Crystal; Symmetry; Theory; Calculated minimum direct band gap [eV]; Calculated fundamental gap including spin–orbit effects [eV]; Mass density [g/cc]; Decomposition energy (negative if stable) [meV atom⁻¹]
GaSe2; P-1, no. 2; HSE06+D3; 1.42; 1.32; 5.21; 88